{"compound": "RhTiAs", "system": "film with its surfaces parallel to the (110) planes, ~8 Å thick, indexed on the ordered crystal's axes, outermost As replaced by P", "method": "HSE06 hybrid DFT", "ionization potential [eV]": 4.17}
{"compound": "monoclinic Cu₂Ag₂TeO₆(010)", "space_group": "C2/m", "system": "4.4 Å thick film", "method": "HSEsol", "remark": "not the ground state; doubtful: this k-mesh is coarse for a metal", "ionization potential [eV]": 6.38}
{"compound": "Pb4O2SBr2", "space_group": "C2/m", "system": "(010) surface, 8.1 Å film", "method": "DFT (PBEsol)", "ionization potential [eV]": 5.04}
{"compound": "orthorhombic Mg₂SrO₃(100)", "space_group": "Immm", "system": "6.7 Å thick film", "method": "HSE06 hybrid DFT", "ionization potential [eV]": 5.35}
{"compound": "double perovskite NiMnSc₂O₆(010)", "system": "10.7 Å thick film", "method": "r2SCAN meta-GGA", "remark": "not the ground state", "ionization potential [eV]": 5.80}
{"compound": "Mo2S2SeTe", "space_group": "C2/m", "system": "sheet, 1 layer", "method": "r2SCAN+rVV10", "remark": "doubtful", "ionization potential [eV]": 5.28}
{"compound": "ZnCd₂Se₃", "system": "film with its surfaces parallel to the (110) planes, t_film ≈ 8 Å, surface ∥ parent {21-30}_hex, S replacing the outermost Se", "method": "r2SCAN meta-GGA", "ionization potential [eV]": 6.12}
{"compound": "CaBiS2Cl", "space_group": "C2/m", "system": "(100) surface, 19.7 Å film", "method": "BEEF-vdW", "ionization potential [eV]": 5.60}